Calculated properties

According to r2SCAN-D4//ωB97X-D3(BJ), the Cu(NH₃) + Cl channel of gas-phase CuCl(NH₃) dissociation (remark: not checked against measurements) has a bond dissociation energy D_0 of 5.01 eV. At the PBEsol on r2SCAN geometries level, Cu solute in Ta₄N₅ in I4/m, no. 87 (rich limits set by the pure elements or spontaneous vacancies, ignoring other compounds) (remark: not checked against measurements; this route is in doubt) shows an activation energy for interstitial diffusion at equilibrium under Ta-rich conditions, referenced to the most stable site of 5.66 eV and an activation energy for interstitial diffusion at equilibrium under N-rich conditions, referenced to the most stable site of 6.05 eV. At the r2SCAN+rVV10 level, rock salt AlN with Sc on 16.7% of the cation sites (stress-free, one quasi-random Al40Sc8N48 cell) (remark: this method missed its lab check) shows a relative energy with respect to the wurtzite phase of 225.9 meV per formula unit. According to r2SCAN+rVV10, phenol adsorbed on α-quartz SiO2(0001) with 9.7 geminal silanols per nm² (coverage 0.70 per nm², intact) has a shortest donor-H-to-acceptor distance in O-H···O hydrogen bonds from the surface of 1.62 Å, a largest change in d(O–H) from the free to the adsorbed molecule of 0.016 Å and a largest change in d(C–O) from the free to the adsorbed molecule of 0.013 Å. At the rev-vdW-DF2 level, ZnF₂/Mo(110) (remark: this method missed its lab check; an adsorbate has partly split; some starts fell apart, so it may be short-lived) shows an energy of adsorption (negative = exothermic) of -2.71 eV and a formation energy relative to Zn(s), HF(g) and H₂(g) of -2.29 eV. According to optB88-vdW//rev-vdW-DF2, CC(O)O(ads) → CO₂(ads) + C(ads) on Ru(101̄5) (remark: the same calculation in rev-vdW-DF2 missed its lab check) has a barrier height from the adsorbed reactant to the transition state of 1.08 eV. According to transition-state theory on rev-vdW-DF2//r2SCAN+rVV10, the reaction [C4H4N]* + MoO2Cl2 → Cl* + [C4H4N]MoO2Cl at a full inhibitor layer of pyrrole (bound by pyrrole + OH* → C4H4N* + H2O; 2.7 per nm²) on amorphous Al₂O₃ surface bearing 7.2 OH groups per nm² (1.11 nm² cell, gas at 10 Pa) (remark: not checked against measurements; one patch of a glass that a learned potential made; the slab has a lower form; with estimated vibrations) has a log10 of the site-normalised net rate (s⁻¹) at 250 °C, parallel reactions not considered of -5.0, a log10 of the site-normalised net rate (s⁻¹) at 400 °C, parallel reactions not considered of -4.1 and a log10 of the site-normalised net rate (s⁻¹) at 550 °C, parallel reactions not considered of -3.6. According to B2GP-PLYP-D3(BJ)//ωB97X-D3(BJ), the gas-phase dissociation 1,3,5-C6H3F3 → C6H2F3 (SMILES Fc1[c]c(F)cc(F)c1) + H (parent molecule: 1,3,5-trifluorobenzene) (remark: not checked against measurements) has a bond dissociation energy D_0 of 5.05 eV.